DFT results

## Ag2CdGeS4 in Pna21, temperature: 300, mass of: S, mass: 24.0
Boltzmann equation in r2SCAN, with S's mass set to 24 results
share of the lattice thermal conductivity that is tunnelling between modes at 300 K by the Boltzmann equation in r2SCAN, with one element's mass changed: 32.53 %
share of the heat-carrying phonons' scattering that is by four-phonon collisions at 300 K by the Boltzmann equation in r2SCAN, with one element's mass changed: 26.3 %
free path beyond which half of the heat is carried at 300 K by the Boltzmann equation in r2SCAN, with one element's mass changed: 22.2 nm
lattice thermal conductivity along a at 300 K by the Boltzmann equation in r2SCAN, with one element's mass changed: 0.43 W/(m K)
lattice thermal conductivity along b at 300 K by the Boltzmann equation in r2SCAN, with one element's mass changed: 0.48 W/(m K)
lattice thermal conductivity along c at 300 K by the Boltzmann equation in r2SCAN, with one element's mass changed: 0.51 W/(m K)

## ZrSb in P213, (100) surface
r2SCAN meta-GGA results
surface energy: 1.08 J/m2

## ZnAl2GeN4 in I-42m
HSE06 hybrid DFT results
theoretical least direct gap: 4.25 eV
density: 4.75 g/cm³
energy above competing phases: 13 meV/atom

## gamma-Fe2WO6
Meep, on r2SCAN+U with the gap of HSE06 results
wire-grid extinction ratio at 365 nm: 4.2 dB
wire-grid transmittance at 365 nm: 90 %